Computed values

1. MnNi6As (P4/mmm, No. 123): r²SCAN Fermi-level DOS projected onto Mn 3d orbitals (per eV per Mn atom) 0.17, Fermi-level DOS projected onto Ni 3d orbitals (per eV per Ni atom) 0.60, Fermi-level DOS projected onto As 4s orbitals (per eV per As atom) 0.025, Fermi-level DOS projected onto As 4p orbitals (per eV per As atom) 0.23
2. Ag6Zn5 (C2/m): r²SCAN Fermi-level DOS projected onto Ag 4d orbitals (per eV per Ag atom) 0.032, Fermi-level DOS projected onto Zn 3d orbitals (per eV per Zn atom) 0.005
3. LaIrPd (Imma, No. 74): r²SCAN Fermi-level DOS projected onto La 5d orbitals (per eV per La atom) 0.54, Fermi-level DOS projected onto La 4f orbitals (per eV per La atom) 0.072, Fermi-level DOS projected onto Ir 5d orbitals (per eV per Ir atom) 0.56, Fermi-level DOS projected onto Pd 4d orbitals (per eV per Pd atom) 0.29
4. CaHf2N3 (P63/mmc, No. 194): r²SCAN Fermi-level DOS projected onto Ca 3d orbitals (per eV per Ca atom) 0.13, Fermi-level DOS projected onto Hf 5d orbitals (per eV per Hf atom) 0.35, Fermi-level DOS projected onto N 2p orbitals (per eV per N atom) 0.075
5. VRuRh (P63/mmc, No. 194): r²SCAN Fermi-level DOS projected onto V 3d orbitals (per eV per V atom) 0.72, Fermi-level DOS projected onto Ru 4d orbitals (per eV per Ru atom) 0.32, Fermi-level DOS projected onto Rh 4d orbitals (per eV per Rh atom) 0.34
6. ZrNb2N (P4/nmm): r²SCAN Fermi-level DOS projected onto Zr 4d orbitals (per eV per Zr atom) 0.37, Fermi-level DOS projected onto Nb 4d orbitals (per eV per Nb atom) 0.69, Fermi-level DOS projected onto N 2p orbitals (per eV per N atom) 0.074
7. monoclinic V6C5 (C2/m): r²SCAN Fermi-level DOS projected onto V 3d orbitals (per eV per V atom) 0.97, Fermi-level DOS projected onto C 2p orbitals (per eV per C atom) 0.055
8. Hg2Ga2I7 (P1, No. 1): r2SCAN+rVV10 Fermi-level DOS projected onto Hg 5d orbitals (per eV per Hg atom) 0.009, Fermi-level DOS projected onto Ga 4s orbitals (per eV per Ga atom) 0.030, Fermi-level DOS projected onto Ga 4p orbitals (per eV per Ga atom) 0.027, Fermi-level DOS projected onto I 5p orbitals (per eV per I atom) 0.10
9. Ba2AuIn (P4/mmm): r²SCAN Fermi-level DOS projected onto Ba 5d orbitals (per eV per Ba atom) 0.70, Fermi-level DOS projected onto Au 5d orbitals (per eV per Au atom) 0.035, Fermi-level DOS projected onto In 5s orbitals (per eV per In atom) 0.033, Fermi-level DOS projected onto In 5p orbitals (per eV per In atom) 0.83
10. Sc9MgIn2 (P4/mmm): r²SCAN Fermi-level DOS projected onto Sc 3d orbitals (per eV per Sc atom) 0.88, Fermi-level DOS projected onto In 5s orbitals (per eV per In atom) 0.006, Fermi-level DOS projected onto In 5p orbitals (per eV per In atom) 0.16
11. CoRh2 (P-3m1, No. 164): r²SCAN Fermi-level DOS projected onto Co 3d orbitals (per eV per Co atom) 0.85, Fermi-level DOS projected onto Rh 4d orbitals (per eV per Rh atom) 1.07
12. CaPdPtGa2 (I-4m2, No. 119): r²SCAN Fermi-level DOS projected onto Ca 3d orbitals (per eV per Ca atom) 0.34, Fermi-level DOS projected onto Pd 4d orbitals (per eV per Pd atom) 0.36, Fermi-level DOS projected onto Pt 5d orbitals (per eV per Pt atom) 0.37, Fermi-level DOS projected onto Ga 4s orbitals (per eV per Ga atom) 0.049, Fermi-level DOS projected onto Ga 4p orbitals (per eV per Ga atom) 0.47
13. Mn5C2 (C2/c, No. 15): r²SCAN Fermi-level DOS projected onto Mn 3d orbitals (per eV per Mn atom) 0.42, Fermi-level DOS projected onto C 2p orbitals (per eV per C atom) 0.11
14. Sr2Ir2Si2B (C2/m, No. 12): r²SCAN Fermi-level DOS projected onto Sr 4d orbitals (per eV per Sr atom) 0.29, Fermi-level DOS projected onto Ir 5d orbitals (per eV per Ir atom) 0.28, Fermi-level DOS projected onto Si 3p orbitals (per eV per Si atom) 0.30, Fermi-level DOS projected onto B 2p orbitals (per eV per B atom) 0.16
15. Au5ZnIn (Cmcm, No. 63): r²SCAN Fermi-level DOS projected onto Au 5d orbitals (per eV per Au atom) 0.069, Fermi-level DOS projected onto Zn 3d orbitals (per eV per Zn atom) 0.005, Fermi-level DOS projected onto In 5s orbitals (per eV per In atom) 0.11, Fermi-level DOS projected onto In 5p orbitals (per eV per In atom) 0.44
16. Pd2PtSb (F-43m, No. 216): r²SCAN Fermi-level DOS projected onto Pd 4d orbitals (per eV per Pd atom) 0.33, Fermi-level DOS projected onto Pt 5d orbitals (per eV per Pt atom) 0.42, Fermi-level DOS projected onto Sb 5s orbitals (per eV per Sb atom) 0.20, Fermi-level DOS projected onto Sb 5p orbitals (per eV per Sb atom) 0.41